DFT results

interstitial Cu at the Σ5 (310)[001] symmetric tilt grain boundary in diamond-cubic Si, most stable site, charge +1, one solute atom per 0.94 nm² by DFT (r2SCAN) (remark: no finite-size charge correction) => shortest Cu-Si distance from the solute 2.43 Å, Bader charge of the Cu solute 0.16 e, copper solute atomic volume from Voronoi analysis 16.9 Å³